With rev-vdW-DF2, we obtain for the band of the antisymmetric Mo-O stretch of O bonded to Mo and Ru (one mode per cell) at the reacting site before the step MoO2Cl* → MoO2* + Cl* (earlier: MoO2Cl2 dissociates at its bond to Cl) on bare (0001)-oriented Ru (1.0 nm² cell) a mean length of the stretching bonds of 1.789 Å.
With rev-vdW-DF2, we obtain for the reaction Ir(acac)(CO)2* → Ir(CH3C(O)CC(CH3)O)(CO)2* + H* on Ir(111) precovered with 11.2 Al per nm² (1.61 nm² cell, acac: acetylacetonate) (remark: this method missed its lab check on clean surfaces' barriers; the barrier may be far too high, as the path may not begin at the reactant's lowest pose; the surface itself rearranges; the search may have missed a lower arrangement of the layer; the barrier may be too low, as DFT didn't follow the whole path) an energy of the transition state relative to the gas-phase reactant of -2.64 eV.